{"formula": "indium orthovanadate-V", "case": "Ni at the In position, 1 in 4", "xc": "DD-r²SCANH", "calculated gap between the highest occupied and lowest unoccupied levels [eV]": 1.568, "net spin magnetisation per cell [μ_B]": 3, "highest spin moment of any atom [μ_B]": 2.060}